| Compound | Space group | System | Functional | HSE06 density-of-states hole mass m_dh [m_e] |
|---|---|---|---|---|
| Cu₂BeSiSe₂S₂ | Pc | carriers: holes | HSE06 with spin-orbit coupling where it matters, at 300 K | 0.83 |
| SrCu₂GeSe₂S₂ | P3₁21 | carriers: holes | HSE06 with spin-orbit coupling where it matters, at 300 K | 1.08 |
| ZnBeS2 | Pna21 | - | HSE06 with spin-orbit coupling where it matters, at 300 K | 1.02 |
| Ag₂MgSn₂Cl₈ | C2/m | - | HSE06 with spin-orbit coupling where it matters, at 300 K | 5.37 |
| MgZnAl₂GeTe₃ | Pc | carriers: holes | HSE06 with spin-orbit coupling where it matters, at 300 K | 0.47 |
| antiperovskite Ca₃PN | Pnma | carriers: holes | HSE06 with spin-orbit coupling where it matters, at 300 K | 0.86 |
| Ge₄Se₃S | Pmn2₁ | - | HSE06 with spin-orbit coupling where it matters, at 300 K | 1.13 |
| ZnBe₃Se₄ | P3m1 | - | HSE06 with spin-orbit coupling where it matters, at 300 K | 0.80 |
| Ga3AsS3 | P2221 | carriers: holes | HSE06 with spin-orbit coupling where it matters, at 300 K | 0.77 |
| AgAlTe₂ | I-42d | - | HSE06 with spin-orbit coupling where it matters, at 300 K | 0.47 |
| Cu₂CdGeSeS₃ | Cm | - | HSE06 with spin-orbit coupling where it matters, at 300 K | 1.06 |
| Mg₂ZnBeTe₄ | Pm | - | HSE06 with spin-orbit coupling where it matters, at 300 K | 0.95 |